Calculated properties

When Al,Ti-codoped m-HfO₂ (P21/c), 6.25% Al and 3.12% Ti per cation site, compensating V_O on 1.56% of O sites (stress-free, one quasi-random Hf29Al2TiO63 cell) is calculated with r²SCAN+rVV10, the average Bader charge of Al is 2.59 e, the average Bader charge of Hf is 2.72 e, the average Bader charge of Ti is 2.35 e and the average Bader charge of O is -1.37 e.
When polar orthorhombic (Pca21) HfO2 with Al on 6.25% of the cation sites and Ta on 6.25% of the cation sites (stress-free, one quasi-random Hf28Al2Ta2O64 cell) is calculated with r²SCAN+rVV10, the average Bader charge of Al is 2.60 e, the average Bader charge of Hf is 2.73 e, the average Bader charge of Ta is 3.04 e and the average Bader charge of O is -1.37 e.
We ran r²SCAN+rVV10 on (Al, Ge)-codoped ZrO₂ in the antipolar Pbca structure (6.25% and 3.12% cation substitution, respectively, with compensating vacancies at 1.56% of O sites) (stress-free, one quasi-random Zr29Al2GeO63 cell) and found that its average Bader charge of Al is 2.60 e, its average Bader charge of Zr is 2.69 e, its average Bader charge of Ge is 2.46 e and its average Bader charge of O is -1.36 e.
We ran r²SCAN+rVV10 on antipolar Pbca-Hf₀.₅Zr₀.₅O₂ with 6.25% of the host cations replaced by aluminum and 1.56% of the oxygen sites left vacant to compensate (clamped to the polar phase's (111) plane at +2% biaxial strain, in its own lowest orientation, one quasi-random Hf15Zr15Al2O63 cell) and found that its average Bader charge of Al is 2.59 e, its average Bader charge of Hf is 2.73 e, its average Bader charge of Zr is 2.68 e and its average Bader charge of O is -1.37 e.
When rock salt AlN with Zn on 4.17% of the cation sites and Ta on 2.08% of the cation sites (stress-free, one quasi-random Al45Zn2TaN48 cell) is calculated with r²SCAN+rVV10, the average Bader charge of Al is 2.54 e, the average Bader charge of Ta is 2.68 e, the average Bader charge of Zn is 1.22 e and the average Bader charge of N is -2.49 e.
When layered hexagonal (held flat) Al0.67Sc0.33N with P on 8.33% of the anion sites (stress-free, one quasi-random Al32Sc16P4N44 cell) is calculated with r²SCAN+rVV10, the average Bader charge of Al is 2.49 e, the average Bader charge of Sc is 1.84 e, the average Bader charge of N is -2.31 e and the average Bader charge of P is -1.98 e.
When Zn-substituted wurtzite Al₀.₇₅Sc₀.₂₅N, 18.8% on cation sites, with 6.25% of N sites vacant to compensate (stress-free, one quasi-random Al27Sc12Zn9N45 cell) is calculated with r²SCAN+rVV10, the average Bader charge of Al is 2.49 e, the average Bader charge of Zn is 1.02 e, the average Bader charge of Sc is 1.88 e and the average Bader charge of N is -2.20 e.
We ran r²SCAN+rVV10 on layered hexagonal AlN alloyed with In (16.7% of the cation sublattice), flat layers imposed (clamped to the wurtzite phase's (0001) plane at -3% biaxial strain, one quasi-random Al40In8N48 cell) and found that its average Bader charge of Al is 2.50 e, its average Bader charge of In is 1.58 e and its average Bader charge of N is -2.34 e.
We ran r²SCAN+rVV10 on monoclinic (P21/c) Hf0.5Zr0.5O2 with Al on 6.25% of the cation sites and W on 3.12% of the cation sites (stress-free, one quasi-random Zr15Hf14Al2WO64 cell) and found that its average Bader charge of Al is 2.60 e, its average Bader charge of Hf is 2.72 e, its average Bader charge of Zr is 2.68 e, its average Bader charge of W is 3.13 e and its average Bader charge of O is -1.35 e.
We ran r²SCAN+rVV10 on Pca2_1 ZrO₂:(Al,Ga) with 6.25% Al and 6.25% Ga on the cation sublattice and 3.12% charge-compensating V_O on the O sublattice (stress-free, one quasi-random Zr28Al2Ga2O62 cell) (remark: the polar phase is strongly distorted) and found that its average Bader charge of Al is 2.59 e, its average Bader charge of Zr is 2.68 e, its average Bader charge of Ga is 2.00 e and its average Bader charge of O is -1.36 e.
When wurtzite Al0.75Sc0.25N with La on 16.7% of the cation sites ((0001) film at -3% biaxial strain, one quasi-random Al28Sc12La8N48 cell) is calculated with r²SCAN+rVV10, the average Bader charge of Al is 2.48 e, the average Bader charge of La is 1.78 e, the average Bader charge of Sc is 1.87 e and the average Bader charge of N is -2.21 e.
When Lu-doped rocksalt Al₀.₈₃Sc₀.₁₇N with 4.17% of the cation sites substituted (stress-free, one quasi-random Al38Sc8Lu2N48 cell) is calculated with r²SCAN+rVV10, the average Bader charge of Al is 2.53 e, the average Bader charge of Sc is 1.89 e, the average Bader charge of Lu is 1.94 e and the average Bader charge of N is -2.40 e.
We ran r²SCAN+rVV10 on wurtzite AlN with Ca on 8.33% of the cation sites and Ti on 8.33% of the cation sites ((0001) film at -3% biaxial strain, one quasi-random Al40Ca4Ti4N48 cell) and found that its average Bader charge of Al is 2.50 e, its average Bader charge of Ca is 1.41 e, its average Bader charge of Ti is 2.04 e and its average Bader charge of N is -2.37 e.
We ran r²SCAN+rVV10 on wurtzite AlN with Ca on 16.7% of the cation sites and Si on 16.7% of the cation sites ((0001) film at -3% biaxial strain, one quasi-random Al32Ca8Si8N48 cell) and found that its average Bader charge of Al is 2.49 e, its average Bader charge of Ca is 1.41 e, its average Bader charge of Si is 3.15 e and its average Bader charge of N is -2.42 e.
We ran r²SCAN+rVV10 on zb-Al₀.₈₃Sc₀.₁₇N:Gd with Gd on 8.33% of cation sites (stress-free, one quasi-random Al36Sc8Gd4N48 cell) and found that its average Bader charge of Al is 2.48 e, its average Bader charge of Sc is 1.86 e, its average Bader charge of Gd is 1.84 e and its average Bader charge of N is -2.33 e.
When wurtzite Al0.75Sc0.25N with Y on 8.33% of the cation sites ((0001) film at -1% biaxial strain, one quasi-random Al32Sc12Y4N48 cell) is calculated with r²SCAN+rVV10, the average Bader charge of Al is 2.49 e, the average Bader charge of Y is 1.96 e, the average Bader charge of Sc is 1.88 e and the average Bader charge of N is -2.29 e.